Computed values

Crystal  Case  Theory  Remark  Shift in the O K-edge absorption threshold with respect to the same atom without the defect [eV]  Shift of the intensity-weighted mean energy of the O K-edge absorption vs. the same atom with the defect absent [eV]
a-InGaZnO4  O atom (neighbours Zn at 1.99 Å (which has 4 O), In at 2.01 Å (5 O), In at 2.18 Å (6 O); 3.32 Å from the defect) at an O vacancy (charge 0; the missing O was bonded to 1 In and 3 Zn; nearest metals Zn at 1.6 Å, In at 1.7 Å, Zn at 1.8 Å, Zn at 2.8 Å and Zn at 3.3 Å)  r2SCAN with a full core hole  such values missed their lab check; a learned potential made the glass; includes a lasting rearrangement of the glass  -0.78  0.18